| compound | space group | system | method | remark | result |
|---|---|---|---|---|---|
| Pt(111) with 8.4×10¹⁴ F/cm² on its terrace | - | etch step *PtF4 + *F → PtF5(g) (the Pt is an adatom, and takes F from the terrace), 1.07 nm^2 surface supercell | RPBE//r2SCAN+rVV10 | not checked against measurements; its electronic state is in doubt; the open-shell product is less sure | energy of reaction with the products at infinite separation 0.72 eV; product desorption energy 0.80 eV |
| amorphous InGaZnO4 (a-InGaZnO4) | - | O atom (neighbours Ga at 1.89 Å (which has 4 O), Ga at 1.90 Å (5 O), In at 2.08 Å (6 O)), quenched sample no. 2, free of defects, convolved with a 1 eV broadening function, energies calibrated on the observed peak of ZnO | r2SCAN with a full core hole | such values missed their lab check; a learned potential made the glass | oxygen K-edge XAS onset (0.25 Mb cross-section threshold) 532.33 eV; intensity-weighted mean energy of the O K-edge absorption (528–548 eV) 538.86 eV; energy of the 1st of 3 peaks in the oxygen K-edge X-ray absorption spectrum 533.9 eV; energy position of oxygen K-edge XANES peak 2 of 3 536.8 eV; photon energy at the 3rd of 3 O K-edge absorption maxima 540.0 eV |
| amorphous In-Zn oxide (In:Zn = 1:1) | - | In atom (bonded to 5 O; 3.46 Å from the defect) at an O vacancy (charge 0; the missing O was bonded to 3 In and 1 Zn; nearest metals Zn at 1.9 Å, In at 2.1 Å, In at 2.2 Å, In at 2.7 Å and Zn at 3.3 Å) | LAK on r2SCAN geometries | such values missed their lab check, which had only other elements; a learned potential made the glass; the structure isn't a minimum in HSE06; it may ionize in a larger cell | C_Q(¹¹⁵In) 199 MHz |
| SiO2 on the polar planes of GaN | - | N atom (bonded to 4 Ga at 1.90 to 2.05 Å; 5.2 Å from the defect's centre; 0.8 Å into the GaN from the interface at the N face (000-1) of GaN) at an N vacancy (charge +1; 5.9 Å into the GaN from the interface at the N face (000-1) of GaN) in a stack | HSE06 | one small model of the interface | ground-state intrinsic atomic orbital charge q_IAO of N -0.88 e |
| 4H-SiC(000-1) passivated with hydrogen except at the sites involved | - | reaction H(g) + CH3* → CH4(g) (abstraction by a radical) at a surface C atom, with H bonded to a neighboring C, cell area 0.98 nm² | transition-state theory on r2SCAN+rVV10 | this method missed its lab check on barriers | log10 reaction rate (s⁻¹ per free site, from the gas, 1 Torr, 1100 °C) 2.0; log10 reaction rate (s⁻¹ per free site, from the gas, 1 Torr, 1350 °C) 2.5; log10 reaction rate (s⁻¹ per free site, from the gas, 1 Torr, 1600 °C) 3.0 |
| hydroxylated (-111) surface of monoclinic HfO2, bearing 2.3 terminal and 2.3 bridging OH groups per square nanometre | - | reaction O-H* + O-Hf(OMe)3* → (O)2Hf(OMe)2* + MeOH (later ligand exchange; following O-H* + Hf(OMe)4 → O-Hf(OMe)3* + MeOH; the grafted Hf is bonded to two O of the surface), periodic surface cell, 1.31 nm² | ωB97M-V//r2SCAN+rVV10 | not checked against measurements | overall reaction energy, products separated 3.71 eV; ΔEr at the best site identified, products at infinite separation 2.26 eV; reaction energy with products still adsorbed 2.00 eV; desorption energy of the gaseous product 1.71 eV |
| amorphous mixed oxide of indium, gallium and zinc in the atomic proportions 1:1:4 | - | interstitial H (charge 0; as H on metal; nearest metals Zn at 1.8 Å, Zn at 2.1 Å, Ga at 2.4 Å, Zn at 2.4 Å and Zn at 2.9 Å) | HSE06 on r2SCAN geometries | not checked against measurements; a learned potential made the glass; this form is never the stable one in HSE06 | standard deviation σ of the entire In, Ga and H hyperfine pattern in ESR 19.1 mT; rms width of the whole ESR spectrum from In, Ga and H hyperfine coupling with the dominant nucleus omitted 3.6 mT; spin-density participation ratio normalised to a cell of about 160 atoms 0.034 |
| gas-phase ion-pair formation e⁻ + Hf(MeCp)2(OMe) → Hf(MeCp)2⁺ + OCH3⁻ + e⁻ | - | - | B2GP-PLYP-D3(BJ)//ωB97X-D3(BJ) | not checked against measurements | 0 K thermochemical limit for the reaction 8.82 eV |
| the reaction cyclo[C(C(CH)(CH2))CCHC(CH2)CHCH]* + O* → cyclo[C(C(C)(CH2))CCHC(CH2)CHCH]* + OH* on Ru(10-15) | - | - | rev-vdW-DF2 | - | C–H distance in the transition state, breaking bond 1.40 Å; H-O bond length in the transition state (forming bond) 1.27 Å; TS imaginary mode frequency with a frozen slab (absolute value) 1615 cm⁻¹; Q_ads^TS (Bader, net) -2.01 e; ZPE correction to the forward barrier -0.15 eV |
| wurtzite AlN | P63mc | Sb on Al's site, neutral, 1e20 defects/cm³, averaged over directions | PBEsol (partly with r2SCAN force constants) + T-matrix and Boltzmann transport | the same calculation in r2SCAN missed its lab check | loss of lattice thermal conductivity (LTC) at 300 K 70 %; Δ(1/κ) at 300 K 7.6 m K/kW |
| nitrogen substituting for oxygen in amorphous Ga2O3 | - | on a threefold O site with Ga neighbors at 1.81, 1.89 and 1.90 Å in the pristine host, Fermi energy at the conduction band edge, with respect to ½N2 and ½O2 | r²SCAN | a learned potential made the glass; not checked against measurements, and a related check on crystals missed; one site in one model | defect formation energy, q = +1 5.90 eV; defect formation energy, q = -1 3.61 eV |
| gas-phase dissociative ionization e⁻ + ZnMe(NEtMe) → ZnMe + NEtMe⁺ (rearranged) + 2 e⁻ | - | - | B2GP-PLYP-D3(BJ)//ωB97X-D3(BJ) | not checked against measurements | 0 K thermochemical limit for the reaction 8.19 eV |
| amorphous mixed oxide of indium, gallium and zinc in the atomic proportions 4:2:3 | - | O atom (bonded to 3 In and 1 Zn; 3.14 Å from the defect) at an O vacancy holding two H (charge +2; as one H on metal and a hydroxyl; the missing O was bonded to 3 In; nearest metals In at 2.0 Å, In at 2.2 Å, In at 2.2 Å, Ga at 3.0 Å and Zn at 3.1 Å) | HSE06 on r2SCAN geometries | such values missed their lab check; a learned potential made the glass | NQCC C_Q for ¹⁷O -3.95 MHz |
| gas-phase dissociative electron attachment e⁻ + Hf(MeCp)(NMe2)2 → Hf(MeCp)(NMe2)⁻ + NMe2 | - | - | r2SCAN-D4//ωB97X-D3(BJ) | not checked against measurements | 0 K thermochemical limit for the reaction 3.54 eV |
| otherwise Cl-covered Si(001)-2×1 | - | reaction GeH3Cl(g) → GeH3* + Cl* (dissociative adsorption) at the two atoms of one dimer (bare Si and bare Si), 2.36 nm² cell | transition-state theory on RPBE//r2SCAN+rVV10 | r2SCAN+rVV10 missed its lab check on barriers | log10 reaction rate (s⁻¹ per free site, from the gas, 1 Torr, 1000 °C) 1.7 |
| interstitial oxygen in amorphous indium gallium oxide (In:Ga = 1:5) | - | site hosting a peroxo group at defect charge 0, one O having Ga neighbors at 1.95 and 1.98 Å, its partner Ga at 1.92 Å and In at 2.58 Å | DD-PBE0 | a learned potential made the glass; not checked against measurements, and a related check on crystals missed; a single hole may be bound too weakly; one site in one model | effective electron correlation energy (U) -0.36 eV |
| pristine W(110) | - | tetrakis(ethylmethylamido)hafnium adsorbed on a full inhibitor layer of acetylacetone (enol) (bound by Hacac → C5H7O2* + ½ H2; 2.7 per nm²), simulation cell cross-section 1.48 nm² | optB88-vdW//r2SCAN+rVV10 | not checked against measurements | adsorption energy of the intact molecule, negative when bound -1.09 eV |
| aqueous cleavage of the Si-O bond of SiH2(OSiH3)-OSiH3 (a cluster model of hydrogen silsesquioxane) by acid hydrolysis with H3O⁺ | - | 3 additional explicit H₂O, etchant at 1 mol L⁻¹, associative reaction path | ωB97M-V/SMD//B3LYP-D4 | this method missed its lab check; probably too high, as the hydronium must stay beside the bond | ΔE‡_elec(gas) contribution to ΔG‡ (25 °C) -8.4 kJ mol⁻¹; implicit solvation contribution to the free energy barrier at 25 °C 30.2 kJ mol⁻¹; ZPE contribution to ΔG‡ at 25 °C 3.2 kJ mol⁻¹; thermal enthalpy term in the activation free energy at 25 °C -3.6 kJ mol⁻¹; entropic component of the activation free energy (−TΔS, 25 °C) 60.1 kJ mol⁻¹ |
| aqueous cleavage of the Ti-N bond of Ti(OH)3-NHTi(OH)3 (a cluster model of the oxidised surface of a nitride of Ti) by water (helped by NH3) | - | 3 additional explicit water molecules, 1 M etchant, hydrolysis | ωB97M-V/C-PCM//B3LYP-D4 | this method missed its lab check; includes the metal's uptake of water; the metal may hold too few waters; forms with a further bridge, which can be much lower, were left out | G_rel of the reactant complex (RC) at 25 °C, with the infinitely separated reactants set to zero -41.2 kJ mol⁻¹; Gibbs energy of activation Δ‡G from separated reactants (titanium–nitrogen bond cleavage, T = 25 °C) -13.8 kJ mol⁻¹; free energy of the product complex with respect to the isolated reactants at 25 °C -105.1 kJ mol⁻¹ |
| gaseous V(O)H3 | - | name: trihydridooxovanadium | PBE0-D3(BJ)//ωB97X-D3(BJ) | not checked against measurements | ionisation energy (vertical) 11.78 eV; vertical electron affinity 1.80 eV; adiabatic EA 2.38 eV; VDE (anion) 2.69 eV |
| Co_3 cluster on 1L-MoSe2 | - | most stable cluster geometry obtained, surface reaction not included | r2SCAN+rVV10 | this method missed its lab check; an atom lies within the surface; rests on an intact structure that is metastable against reacting with the surface | ΔE for detaching one adatom to infinite separation on the surface 0.65 eV |
| splitting of Co(C2H5)Cl* into CoCl* + C2H5* on the mixed aluminum/cobalt-terminated CoAl(110) surface | - | - | harmonic transition-state theory on r2SCAN+rVV10//rev-vdW-DF2 | the same calculation in rev-vdW-DF2 missed its lab check on barriers; the energy of spin polarization is rev-vdW-DF2's; the program warned about an electronic state; may be too high, as its change with spin is borrowed; the slab's lower magnetic state isn't used | log10 of the forward rate constant in s⁻¹ at 200 °C 9.8; log10 of the forward rate constant in s⁻¹ at 300 °C 10.2; log10 of the forward rate constant in s⁻¹ at 400 °C 10.5; lg(k_rev/s⁻¹) at 300 °C, site-normalised, unit coverages 7.2 |
| α-quartz SiO2 | P3221 | interstitial N, in its lowest form at each charge | DD-r2SCAN | not checked against measurements | lowest diagonal component of the elastic dipole tensor in its principal axes, for charge state -1 and a Fermi level at the valence band edge (positive if it swells the crystal) -10.8 eV; middle eigenvalue of the elastic dipole tensor, charge state -1, EF at the valence band maximum (positive for lattice expansion) 3.4 eV; maximum principal elastic dipole, charge -1, EF − E_VBM = 0 (positive for expansion) 3.9 eV |
| gas-phase reaction Al(CH2CHCH2)I2 → Al(CH2CHCH)I + HI | - | - | rev-vdW-DF2//PBE0-D3(BJ) | the same calculation in ωB97M-V missed its lab check on main-group barriers; the saddle lies below the separated products | ΔH‡(298 K), single step 197.5 kJ mol⁻¹ |